The recoil ejection of SiF from the surface of HF-modified α-quartz SiO₂(0001) (initially bare, siloxane-bridged, 0.7 HF/nm²) (outward momentum normal to the surface imparted to the entire SiF moiety, attached via 3 Si–O bonds with its Si lying 1.52 Å beneath the topmost atom, 1.44 nm² simulation cell, 0 K) was studied in r2SCAN+rVV10 on r2SCAN geometries (remark: not checked against measurements), where its single-point removal energy of neutral SiF with no geometry optimization equals 16.15 eV.

Within HSE06, the germanium-carbon pair (Ge_C–Cᵢ) in diamond (C) (charge -1, spin 1/2, about Cs symmetry, nucleus: Ge with 5 C at 1.80 to 2.08 Å, part of the defect, 2.43 Å from the atom with the most spin) (remark: the isotropic part lacks core polarization) is found to have a ⁷³Ge A-tensor principal component with the smallest absolute value of -1.04 MHz, a principal HFCC A(⁷³Ge), intermediate in magnitude of -1.09 MHz and a ⁷³Ge principal hyperfine coupling constant (largest in magnitude) of -1.55 MHz.